Simulation summary

We ran r2SCAN on tetragonal HfCu2Si2 (space group P4/nmm) and found that its ΔHf is -0.31 eV per atom. We ran r2SCAN on tetragonal CaY2S3 (space group I4/mmm) and found that its magnetization M is 0.00 Bohr magnetons per atom. When monoclinic Li4Re4O7SF16 (space group Pm) is calculated with HSE06, the calculated energy band gap is 2.85 eV. When monoclinic MgZn2(CO3)3 (space group C2/c) is calculated with r²SCAN+rVV10, the volume is 9.2 Å3/atom.